Crystal  Space group  System  Functional  Remark  Result
CaLa₅  P4/mmm, tetragonal  -  optB88-vdW  -  density of states within about 0.4 eV of the Fermi level 1.643 states/eV per atom
(010) CsHgBrI₂ surface  P2₁/m, monoclinic  t_film = 13.4 Å  r²SCAN  -  surface energy 0.07 J/m²
(10-11) Pd₂Ni₃ surface  R-3m, rhombohedral  t_film = 6.8 Å  vdW-DF2  -  net magnetic moment 0.52 μB per atom
TiNi4Au  F-43m  neutral Ti vacancy, 24-atom cell  r²SCAN  -  density of states within about 0.4 eV of the Fermi level 0.981 states/eV per atom
SrMgAl₂Si₂  P-3m1, trigonal  -  vdW-DF2  -  density of states within about 0.4 eV of the Fermi level 0.299 states/eV per atom; energy of mixing from SrMgSi4 and SrMgAl4 in the P6/mmm structure -105.3 meV/atom
Ru₁₅Rh  Amm2, orthorhombic  neutral rhodium antisite on the ruthenium site (site 11 of 11), calculated in a cell of 48 atoms  optB88-vdW  -  density of states within about 0.4 eV of the Fermi level 0.848 states/eV per atom
FeAu5  C2/m  -  r²SCAN  -  net magnetic moment 0.54 μB per atom
Rb₂InBiI₆  R3, rhombohedral  -  MACE-MPA-0 (machine-learned potential)  -  volume 50.8 Å³ per atom
Ti2InGa  P4/mmm  W substituting for Ti, 1 in 16  r2SCAN+SOC  -  substitution energy 1.54 eV
Sn2Bi3InSe8  C2/m  S substituting for Se (next to 3 Bi), 12.5% S  r²SCAN  -  calculated widest gap near the Fermi level 0.580 eV; calculated gap between filled and empty levels 0.580 eV
AlGeS₃  P-31m, trigonal  -  HSE06+BSE  -  binding energy of the lowest direct exciton 0.311 eV; reflectance at 589 nm 22.67 %; refractive index at 589 nm 2.818
RuNiCu9Al  P3m1  neutral Cu vacancy (next to 3 Al, 10 Cu and 1 Ru), 36-atom cell, from the pure elements  HSE  doubtful: it includes the strain energy of another functional's geometry  formation energy 0.72 eV
Nb4GeSe8  C2/m  sheet, 1 layer  rVV10  -  density of states within about 0.2 eV of the Fermi level 0.605 states/eV per atom
Sr3In2Sn2  Immm  (010) surface, 9.8 Å film  r²SCAN  -  calculated band gap 0.00 eV
(110) Fe₂Ni₃Cu surface  P4/mmm, tetragonal  t_film = 3.5 Å  N12  -  work function 4.32 eV
SnGe₅N₈  I-4, tetragonal  neutral vacant germanium site (site 2 of 2), calculated in a cell of 28 atoms  GGA-PBEsol  -  net spin moment of the cell 4.001 μB; largest spin moment on one atom 0.451 μB
Gd2YZn6Al6  Fmmm  -  r²SCAN  -  volume 18.3 Å³ per atom
BaMg3  Fm-3m  (110) surface, 22.0 Å film  vdW-DF-cx  -  work function 1.34 eV
AgCu2Zn3  P4/mmm  (110) surface, 6.0 Å film  SevenNet-l3i5 (machine-learned potential)  -  surface energy 1.00 J/m²
PdAl₆Ge₂  P31m, trigonal  neutral germanium antisite on the aluminum site (11-fold site), 27-atom cell, chemical potentials of the pure elements  r²SCAN  doubtful: it includes the strain energy of another functional's geometry  formation energy 0.61 eV
(010) Ga₂AlP₃ surface  Cc, monoclinic  t_film = 5.8 Å  TASK  -  calculated smallest direct gap 1.251 eV
Na₂Li₂PbSb₂  R-3m, rhombohedral  -  optB88-vdW  -  hole mass (harmonic mean over directions) 0.445 m_e
LaAg₃Zn₂  P6/mmm, hexagonal  neutral vacant zinc site, calculated in a cell of 36 atoms  DFT-LDA  -  density of states within about 0.4 eV of the Fermi level 0.573 states/eV per atom
Sn₄GeSi₃  P1, triclinic  neutral vacant germanium site, 32-atom cell, chemical potentials of the pure elements  HSE  doubtful: it includes the strain energy of another functional's geometry  formation energy 1.58 eV
Au₂Ag₃  I4/mmm, tetragonal  nickel on the silver site (next to 4 Ag and 8 Au), substituted fraction x = 1/15  HSE  doubtful: it includes the strain energy of another functional's geometry  substitution energy 0.83 eV
(001) Zr₂ZnN surface  Cmcm, orthorhombic  t_film = 6.6 Å  HISS  -  calculated band gap 0.00 eV
(11-20) SrCuO₆I surface  P312, trigonal  t_film = 5.1 Å  HISS  -  net magnetic moment 0.00 μB per atom
Cd₄FeOTe₄  I-4, tetragonal  -  HSE  -  net magnetic moment 0.40 μB per atom
(110) Nb₈Ir surface  I4/mmm, tetragonal  t_film = 13.7 Å  PET-OMAD-S (machine-learned potential)  -  surface energy 2.44 J/m²
(10-10) 2H delafossite CuAlO₂ surface  -  t_film = 4.9 Å  r²SCAN  -  surface energy 1.08 J/m²
Pd₂Ni  -  (001) slab, ≈12-Å-thick layer, film plane {110} in the underlying cubic frame  mBEEF  -  net magnetic moment 0.56 μB per atom
BaTeS3  Pnma  Sr substituting for Ba, 25% Sr  RS-DDH  -  calculated widest gap near the Fermi level 3.003 eV; calculated gap between filled and empty levels 3.003 eV